Computed values

compound  symmetry  system  functional  remark  result
single interstitial Sn atom in a-La$_{2}$O$_{3}$  -  charge state q = +2, electron chemical potential at midgap, average over the cells' most stable sites  DD-PBE0 on r²SCAN geometries  not checked against measurements; a learned potential made the glass; the glass settled further in some cells; this method may prefer other sites  E$_{sol}$ vs. isolated Sn atom -3.94 eV
single interstitial Ir atom in a-GeO$_{2}$  -  charge state q = +2, electron chemical potential at midgap, average over the cells' most stable sites  PBEsol on r²SCAN geometries  not checked against measurements; a learned potential made the glass  solution energy relative to bulk Ir 3.64 eV; E$_{sol}$ vs. isolated Ir atom -4.73 eV
cubic HfC (hafnium carbide)  Fm$\bar{3}$m, #225  substitutional aluminum on the carbon site  RPBE on r²SCAN geometries  not checked against measurements  defect formation energy of dissolved Al, carbon chemical potential from diamond, Al from its bulk 4.83 eV
amorphous-phase Sc$_{2}$O$_{3}$  -  one Ne atom, min.-energy site, 1 cell, d(center–nearest atom) = 1.94 Å in pristine glass, min. contact d(Ne···O) = 2.42 Å  PBE0-D3(BJ) on r²SCAN+rVV10 geometries  not checked against measurements; a learned potential made the glass; bonds of the glass change  binding energy of the dissolved species in the host (free gas as zero, negative if bound) 0.99 eV
amorphous-phase Nb$_{2}$O$_{5}$  -  one triplet O2 molecule, guest in the most stable position of one cell, its centre 2.36 Å from the nearest atom of the empty glass, nearest guest–host pair O–O at 2.69 Å  r²SCAN+rVV10  not checked against measurements; a learned potential made the glass; the search can miss sites where the gas takes an electron or reacts  binding energy of the dissolved species in the host (free gas as zero, negative if bound) -0.16 eV; zero-point energy correction to the solution energy 0.04 eV
cubic IrAl intermetallic  Pm$\bar{3}$m, #221  substitutional silver on the iridium site  RPBE on r²SCAN geometries  not checked against measurements  solution energy of Ag relative to bulk Ag and bulk Ir 2.20 eV
cubic HfN (hafnium nitride)  Fm$\bar{3}$m, #225  substitutional rhodium on the hafnium site, Δμ$_{i}$ ≤ 0 and vacancy E$_{f}$ ≥ 0 as the only bounds on the rich limits, no limits from other compounds  optB86b-vdW on r²SCAN geometries  not checked against measurements  dissolution energy of Rh from bulk Rh (Hf-rich) 3.59 eV; dissolution energy of Rh from bulk Rh (N-rich) 1.93 eV
single interstitial Zn atom in a-Si$_{2}$N$_{2}$O  -  charge state q = +1, electron chemical potential at midgap, average over the cells' most stable sites  DD-PBE0 on r²SCAN geometries  not checked against measurements; a learned potential made the glass; the guest binds to a flaw of the glass in some cells  E$_{sol}$ vs. isolated Zn atom 0.64 eV